DFT results

Compound; Symmetry; Theory; Remark; Result
AgLaBaSe2S; Cmcm; r2SCAN+rVV10; -; "G 27.5 GPa; modulus of elasticity 69.6 GPa; negative ratio of transverse to axial strain 0.27; D_calc 5.80 g/cm3; bulk modulus 49.6 GPa; universal anisotropy index (5G_V/G_R + K_V/K_R − 6) 0.29"
PdAgO2; Pmmm; r²SCAN; -; "avg. Bader vol. (Ag) 16.5 Å3; avg. Bader vol. (Pd) 16.4 Å3; avg. Bader vol. (O) 10.8 Å3"
GaIn2TlSe4; I222; r2SCAN+rVV10; -; ΔH_f -0.62 eV per atom
CuAgF5; C2/m; r2SCAN+U+rVV10; -; net spin moment 0.14 μB per atom
Ag6Mg6Sr; Immm; r²SCAN; -; "Drude plasma frequency 5.32 eV; Fermi velocity v_F (rms) 7.52 ×10⁵ m/s; interconnect figure of merit ρλ 14.3 ×10⁻¹⁶ Ω m²; minimum plasma frequency 5.08 eV; highest plasma frequency ω_p in any direction 5.71 eV; best-axis ρλ 12.6 ×10⁻¹⁶ Ω m²"
SnAgBa2; Fm-3m; r²SCAN; metallic, and in good metals electrons carry most of the heat; "K/μ 2.92; speed of longitudinal sound waves 2.69 km/s; transverse speed of sound 1.30 km/s; Debye velocity 1.46 km/s; Debye temperature (Θ_D) 131 K; minimum lattice contribution to the thermal conductivity 0.27 W/mK"
Pd14PtSe; Amm2; r²SCAN; -; computed band-gap energy 0.00 eV
CoCs3O4; Pnma; r2SCAN+U; -; magnetic moment on the cobalt atom 2.36 μ_B